First-principles data

hcp Ru Σ7 (0001) twist grain boundary containing Sn, 1 solute atom per 1.33 nm² by r²SCAN (remark: not checked against measurements) -> ΔE_seg,FS from substitutional bulk Ru, minimum-energy site on either fracture surface, negative if bound -2.57 eV